Compound & Case & Functional & Remark & Result \\
\hline
hydroxylated β-Ga2O3(010), with 5.8 terminal OH and 5.8 bridging OH per nm² & reaction O-H* + HfCl4 → O-HfCl3* + HCl (first ligand exchange), 1.37 nm² cell & r2SCAN+rVV10 & - & H-Cl distance at the transition state (a bond that the reaction forms) 1.35 Å; Hf-O distance at the transition state (a bond that the reaction forms) 1.94 Å; O-H distance at the transition state (a bond that the reaction breaks) 1.63 Å; Hf-Cl distance at the transition state (a bond that the reaction breaks) 3.66 Å; lower bound on the transition state's imaginary frequency 144 cm-1 \\
hydroxylated (0001) surface of α-Al₂O₃ with a bridging OH density of 15.3 nm⁻² & reaction O-H* + HfCl4 → O-HfCl3* + HCl (first ligand exchange), in-plane supercell area 1.37 nm² & r2SCAN+rVV10 & - & H-Cl distance at the transition state (a bond that the reaction forms) 1.40 Å; Hf-O distance at the transition state (a bond that the reaction forms) 2.07 Å; O-H distance at the transition state (a bond that the reaction breaks) 1.51 Å; Hf-Cl distance at the transition state (a bond that the reaction breaks) 3.00 Å; lower bound on the transition state's imaginary frequency 216 cm-1 \\
amorphous SiO₂ film surface with an areal OH density of 4.1/nm² & reaction O-H* + SiMe3Cl → O-SiMe3* + HCl (SiMe3Cl = chlorotrimethylsilane), in-plane cell area 1.45 nm² & r2SCAN+rVV10 & one patch of a glass that a learned potential made; the slab has a lower form & H-Cl distance at the transition state (a bond that the reaction forms) 2.11 Å; Si-O distance at the transition state (a bond that the reaction forms) 2.06 Å; H-O distance at the transition state (a bond that the reaction forms) 1.52 Å; O-H distance at the transition state (a bond that the reaction breaks, shorter of two) 0.98 Å; O-H distance at the transition state (a bond that the reaction breaks, longer of two) 1.01 Å; Si-Cl distance at the transition state (a bond that the reaction breaks) 2.56 Å \\
Si(100)-(2×1) surface with one OH and one H per dimer and all OH groups aligned on one side of the row & reaction O-H* + MoO2Cl2 → O-MoO2Cl* + HCl, in-plane cell area 1.18 nm² & r2SCAN+rVV10 & - & H-Cl distance at the transition state (a bond that the reaction forms) 1.42 Å; Mo-O distance at the transition state (a bond that the reaction forms) 2.01 Å; O-H distance at the transition state (a bond that the reaction breaks) 1.38 Å; Mo-Cl distance at the transition state (a bond that the reaction breaks) 2.81 Å; lower bound on the transition state's imaginary frequency 348 cm-1; zero-point correction to the transition-state energy (relative to the separated reactants) -0.10 eV \\
amorphous MoO₃, OH coverage 4.1 nm⁻² (native MoOx model) & reaction O-H* + HfCpCl3 → O-Hf(C5H5)Cl2* + HCl (HfCpCl3 = trichloro(cyclopentadienyl)hafnium), in-plane cell area 1.46 nm² & r2SCAN+rVV10 & one patch of a glass that a learned potential made & H-Cl distance at the transition state (a bond that the reaction forms) 1.31 Å; Hf-O distance at the transition state (a bond that the reaction forms) 2.26 Å; O-H distance at the transition state (a bond that the reaction breaks) 1.85 Å; Hf-Cl distance at the transition state (a bond that the reaction breaks) 2.82 Å; lower bound on the transition state's imaginary frequency 132 cm-1; zero-point correction to the transition-state energy (relative to the separated reactants) -0.07 eV \\
Ge(111), with one H on each top Ge atom & reaction Ge-H* + MoO2Cl2 → Ge-MoO2Cl* + HCl (ligand exchange on a hydrogen-ended surface), 1.25 nm² cell & r2SCAN+rVV10 & - & H-Cl distance at the transition state (a bond that the reaction forms) 1.45 Å; Mo-Ge distance at the transition state (a bond that the reaction forms) 2.81 Å; Ge-H distance at the transition state (a bond that the reaction breaks) 2.04 Å; Mo-Cl distance at the transition state (a bond that the reaction breaks) 2.63 Å; lower bound on the transition state's imaginary frequency 284 cm-1 \\